Calculated properties

When the gas-phase reaction Al(OtBu)3 + H2O → Al(OH)(OtBu)2 + tBuOH is calculated with ωB97M(2)//PBE0-D3(BJ) (remark: not checked against measurements; the saddle lies below the separated products; the reactants first form a complex; the barrier from the reactants' complex may be much higher), the enthalpy of activation at 298 K (one step, relative to separated reactants) is -57.8 kJ/mol. When the gas-phase reaction SiBr3N(CH3)2 → CH3NCH2 + SiHBr3 is calculated with RPBE//PBE0-D3(BJ) (remark: the same calculation in ωB97M-V missed its lab check on main-group barriers), the enthalpy of activation at 298 K for a single step is 273.3 kJ/mol. We ran ωB97M(2)//PBE0-D3(BJ) on the gas-phase reaction CrCp2 + NH3 → CrCp(NH2) + CpH (remark: not checked against measurements; a ground state's spin is unsure; the products need a change of spin; the barrier from the reactants' complex may be much higher) and found that its enthalpy of activation at 298 K (one step, relative to separated reactants) is 184.5 kJ/mol. When the gas-phase reaction BiH2(NiPr2) → BiH3 + iPrN=CMe2 is calculated with CCSD(T)//PBE0-D3(BJ) (remark: not checked against measurements), the ΔH‡ (298 K), one step is 235.8 kJ/mol. When the gas-phase reaction Al(NEtMe)3 + NH3 → Al(NH2)(NEtMe)2 + HNEtMe is calculated with r2SCAN-D4//PBE0-D3(BJ) (remark: not checked against measurements; the saddle lies below the separated products; the reactants first form a complex; the barrier from the reactants' complex may be much higher), the enthalpy of activation at 298 K (one step, relative to separated reactants) is -46.5 kJ/mol. When the gas-phase reaction Hf(CH3O)3Cp + Si(OH)(CH3)(OSiH3)2 → Hf(OSi(CH3)(OSiH3)2)(CH3O)2Cp + CH3OH (second reactant: a molecular model of a silanol beside a methyl; surface modeled: a low-k organosilicate) is calculated with r2SCAN-D4//ωB97X-D3(BJ) (remark: not checked against measurements; the saddle lies below the separated products), the ΔH‡(298 K) relative to separated reactants on the singlet surface is -52.9 kJ/mol. We ran ωB97M-V//PBE0-D3(BJ) on the gas-phase reaction TaBr5 + H2O → TaBr4(OH) + HBr (remark: not checked against measurements; the barrier from the reactants' complex may be much higher) and found that its enthalpy of activation at 298 K (one step, relative to separated reactants) is 9.3 kJ/mol, its Gibbs free energy of activation at 298 K and 1 bar (one step, relative to separated reactants) is 52 kJ/mol, its Gibbs free energy of activation at 500 K and 1 bar (one step, relative to separated reactants) is 82 kJ/mol and its Gibbs free energy of activation at 700 K and 1 bar (one step, relative to separated reactants) is 111 kJ/mol. When the gas-phase abstraction ReF6 + H → ReF5 + HF is calculated with PBE0-D3(BJ)//ωB97X-D3(BJ) (remark: the same calculation in ωB97M-V missed its lab check on activation energies; strong spin-orbit coupling is left out), the H(TS) − H(separated reactants) at 298 K on the triplet (S = 1) surface is 11.2 kJ/mol. When the gas-phase reaction HfH4 + H2O → HfH3(OH) + H2 is calculated with ωB97M-V//PBE0-D3(BJ) (remark: not checked against measurements; the reactants first form a complex; the barrier from the reactants' complex may be much higher), the enthalpy of activation at 298 K (one step, relative to separated reactants) is -51.8 kJ/mol, the Gibbs free energy of activation at 298 K and 1 bar (one step, relative to separated reactants) is -16 kJ/mol, the Gibbs free energy of activation at 500 K and 1 bar (one step, relative to separated reactants) is 9 kJ/mol and the Gibbs free energy of activation at 700 K and 1 bar (one step, relative to separated reactants) is 33 kJ/mol. We ran r2SCAN-D4//PBE0-D3(BJ) on the gas-phase reaction Rh(acac)3 + HF → RhF(acac)2 + Hacac (acac: acetylacetonato) (remark: not checked against measurements; the saddle lies below the separated products; the barrier from the reactants' complex may be much higher) and found that its enthalpy of activation at 298 K (one step, relative to separated reactants) is 88.0 kJ/mol. When the gas-phase ligand exchange Ru(C2H5)Cp(CO)2 + AlI3 → RuCpI(CO)2 + Al(C2H5)I2 is calculated with r2SCAN-D4//ωB97X-D3(BJ) (remark: not checked against measurements), the ΔH‡(298 K) relative to separated reactants on the singlet surface is 25.9 kJ/mol. We ran r2SCAN-D4//PBE0-D3(BJ) on the gas-phase reaction ZnH2 → Zn + H2 (remark: not checked against measurements) and found that its ΔH‡ (298 K), one step is 303.7 kJ/mol. We ran r2SCAN-D4//PBE0-D3(BJ) on the gas-phase reaction Pb(NMe2)2 → PbH(NMe2) + MeN=CH2 (remark: not checked against measurements) and found that its ΔH‡ (298 K), one step is 118.3 kJ/mol. When the gas-phase reaction Zn(NiPr2)2 → Zn(NHiPr)(NiPr2) + propene is calculated with r2SCAN-D4//PBE0-D3(BJ) (remark: not checked against measurements), the ΔH‡ (298 K), one step is 246.4 kJ/mol. We ran PBE0-D3(BJ) on the gas-phase reaction Sb(OEt)3 → SbH(OEt)2 + MeCHO (remark: not checked against measurements) and found that its ΔH‡ (298 K), one step is 166.7 kJ/mol and its entropy change from reactants to transition state at 298 K and 1 bar, one step is -19 J/(mol K). When the gas-phase reaction Al(N(CH3)2)I2 → AlHI2 + CH3NCH2 is calculated with RPBE//PBE0-D3(BJ) (remark: the same calculation in ωB97M-V missed its lab check on main-group barriers), the enthalpy of activation at 298 K for a single step is 145.4 kJ/mol. When the gas-phase reaction SnCl3(NHMe) → SnHCl3 + HN=CH2 is calculated with r2SCAN-D4//PBE0-D3(BJ) (remark: not checked against measurements), the ΔH‡ (298 K), one step is 234.6 kJ/mol. We ran ωB97M(2)//PBE0-D3(BJ) on the gas-phase reaction AlMe2(NiPr2) → AlHMe2 + iPrN=CMe2 (remark: not checked against measurements; the saddle lies below the separated products) and found that its ΔH‡ (298 K), one step is 133.1 kJ/mol. When the gas-phase reaction PH2(OiPr) → PH + iPrOH is calculated with CCSD(T)//PBE0-D3(BJ) (remark: not checked against measurements; the products need a change of spin), the ΔH‡ (298 K), one step is 261.2 kJ/mol. When the gas-phase reaction NH3 + SiH(NH2)3 → H2 + Si(NH2)4 (second reactant: a molecular model of a hydride on nitride; surface modeled: silicon nitride) is calculated with PW6B95-D3(BJ)//ωB97X-D3(BJ) (remark: not checked against measurements), the ΔH‡(298 K) relative to separated reactants on the singlet surface is 132.3 kJ/mol. When the gas-phase reaction TaCl4(NEt2) → TaHCl4 + EtN=CHMe is calculated with CCSD(T)//PBE0-D3(BJ) (remark: not checked against measurements; the saddle lies below the separated products), the ΔH‡ (298 K), one step is 177.9 kJ/mol. When vapor-phase SiCl₂ insertion into a bond of BBr₃ producing BBr₂SiBrCl₂ is calculated with ωB97M-V//ωB97X-D3(BJ) (remark: this method missed its lab check on activation energies), the ΔH‡(298 K) relative to separated reactants on the singlet surface is -2.2 kJ/mol. When the gas-phase reaction BiH2(OtBu) → BiH2(OH) + Me2C=CH2 is calculated with ωB97M(2)//PBE0-D3(BJ) (remark: not checked against measurements), the ΔH‡ (298 K), one step is 235.8 kJ/mol. We ran PBE0-D3(BJ)//ωB97X-D3(BJ) on the protolytic ligand substitution of NbF₅(g) with HN(CH₃)₂(g) that produces Nb(N(CH₃)₂)F₄(g) and releases HF(g) (remark: the same calculation in ωB97M-V missed its lab check on activation energies) and found that its ΔH‡(298 K) relative to separated reactants on the singlet surface is 37.4 kJ/mol. We ran CCSD(T)//PBE0-D3(BJ) on the gas-phase reaction SiH3(NMe2) → SiH4 + MeN=CH2 (remark: not checked against measurements) and found that its ΔH‡ (298 K), one step is 330.3 kJ/mol. We ran PW6B95-D3(BJ)//ωB97X-D3(BJ) on the gas-phase reaction SiCl3(CH2CH2CH3) + SiH(NH2)3 → SiHCl2(CH2CH2CH3) + SiCl(NH2)3 (second reactant: a molecular model of a hydride on nitride; surface modeled: silicon nitride) (remark: not checked against measurements) and found that its ΔH‡(298 K) relative to separated reactants on the singlet surface is 113.0 kJ/mol. When the gas-phase reaction Cu(acac)2 → Cu(acac)(CH3) + CH3C(O)CHCO (acac: acetylacetonate) is calculated with RPBE//PBE0-D3(BJ) (remark: the same calculation in ωB97M-V missed its lab check on main-group barriers; a bond opens before this saddle, over an unknown barrier), the enthalpy of activation at 298 K for a single step is 182.9 kJ/mol. We ran r2SCAN-D4//ωB97X-D3(BJ) on the gas-phase protolysis MoO2Cl2 + (CH3)2NNH2 → MoO2(CH3N(CH3)NH)Cl + HCl (remark: the same calculation in ωB97M-V missed its lab check on activation energies; the saddle lies below the separated products) and found that its ΔH‡(298 K) relative to separated reactants on the singlet surface is 0.5 kJ/mol. When the gas-phase reaction Ta(NtBu)(OiPr)3 → Ta(NtBu)(OH)(OiPr)2 + propene is calculated with ωB97M-V//PBE0-D3(BJ) (remark: not checked against measurements), the ΔH‡ (298 K), one step is 256.0 kJ/mol, the activation Gibbs energy ΔG‡ at 298 K and 1 bar for a single step is 251 kJ/mol, the activation Gibbs energy ΔG‡ at 500 K and 1 bar for a single step is 247 kJ/mol and the activation Gibbs energy ΔG‡ at 700 K and 1 bar for a single step is 244 kJ/mol. When the gas-phase reaction AlMe2Cl + HF → AlMeFCl + CH4 is calculated with CCSD(T)//PBE0-D3(BJ) (remark: not checked against measurements; the reactants first form a complex; the barrier from the reactants' complex may be much higher), the enthalpy of activation at 298 K (one step, relative to separated reactants) is -16.9 kJ/mol. We ran ωB97M(2)//PBE0-D3(BJ) on the gas-phase reaction Mg(OEt)2 + H2O → Mg(OH)(OEt) + EtOH (remark: not checked against measurements; the saddle lies below the separated products; the reactants first form a complex; the barrier from the reactants' complex may be much higher) and found that its enthalpy of activation at 298 K (one step, relative to separated reactants) is -78.5 kJ/mol. We ran PBE0-D3(BJ)//ωB97X-D3(BJ) on the gas-phase ligand exchange Ti(N(CH3)2)4 + SiH2Cl2 → Ti(N(CH3)2)3Cl + SiH2ClN(CH3)2 (remark: not checked against measurements) and found that its ΔH‡(298 K) relative to separated reactants on the singlet surface is -3.8 kJ/mol.